{"compound": "Ca4IrCu", "space_group": "C2/c", "system": "neutral vacancy on the Cu sublattice (V_Cu), 24-atom host supercell", "method": "LDA", "density of states N(E) averaged over approximately EF ± 0.4 eV [states/eV per atom]": 0.572}
{"compound": "Mg2Hf2Pt3", "space_group": "R-3m", "method": "r2SCAN+D3(BJ)-ATM", "density of states N(E) averaged over approximately EF ± 0.4 eV [states/eV per atom]": 0.411}
{"compound": "Mn5Si3", "space_group": "P63/mcm", "method": "GGA-PBEsol", "density of states N(E) averaged over approximately EF ± 0.4 eV [states/eV per atom]": 1.165}
{"compound": "Co3NiSiGe", "space_group": "Pmn21", "method": "r²SCAN", "density of states N(E) averaged over approximately EF ± 0.4 eV [states/eV per atom]": 0.517, "spin polarisation of the electronic states near the Fermi level [%]": -26.70, "largest local spin magnetic moment μ_spin [μB]": 1.169}
{"compound": "VSn3S8", "space_group": "R-3m", "method": "GGA-PBEsol", "density of states N(E) averaged over approximately EF ± 0.4 eV [states/eV per atom]": 0.417, "spin polarisation of the electronic states near the Fermi level [%]": 53.41, "largest local spin magnetic moment μ_spin [μB]": 0.830}
{"compound": "TiTaWMo", "space_group": "F-43m", "system": "neutral Mo-on-W antisite (Mo_W), 32-atom host supercell", "method": "r2SCAN+SOC", "density of states N(E) averaged over approximately EF ± 0.4 eV [states/eV per atom]": 1.155}
{"compound": "YSc2Pt9", "space_group": "P4/mmm", "system": "neutral vacancy on the Pt sublattice (V_Pt) (site 3 of 4), 24-atom host supercell", "method": "GGA-PBEsol", "density of states N(E) averaged over approximately EF ± 0.4 eV [states/eV per atom]": 0.646}
{"compound": "MoRuRhCo", "space_group": "Pmm2", "method": "r²SCAN", "density of states N(E) averaged over approximately EF ± 0.4 eV [states/eV per atom]": 0.801}